Computed values

PBEsol on HSE06 geometries gives Ti at the Al position next to Zr at the Al position (Ti_Al–Zr_Al) in w-AlN (charge 0, spin 1, about Cs symmetry, nucleus: Al with 4 N at 1.88 to 1.91 Å, 3.02 Å from the atom with the most spin, mean of 2 alike) (remark: the ground state is unsure) a quadrupole coupling constant CQ(²⁷Al) of -1.96 MHz and a Voronoi spin population of the atom of 0.004 electrons. PBEsol on HSE06 geometries gives C at the O position next to La at the Al position (C_O–La_Al) in alpha-Al2O3 (R-3c) (charge -1, spin 1/2, about C1 symmetry, nucleus: Al with 5 O at 1.88 to 2.06 Å and 1 C at 1.89 Å, 1.89 Å from the atom with the most spin) a quadrupole coupling constant CQ(²⁷Al) of -14.8 MHz and a Voronoi spin population of the atom of 0.012 electrons.